Bi$_2$ZnCrO$_6$ (bismuth zinc chromium oxide) [P1]; r²SCAN+U; effective density of valence states at 300 K: 1.4e+20 per cm³; distance to the next valence band of its spin: 0.33 eV; distance to the valence top of the other spin: 0.60 eV
Tm2CrS4 [Pca21]; DFT (r2SCAN); formation energy: -1.95 eV/atom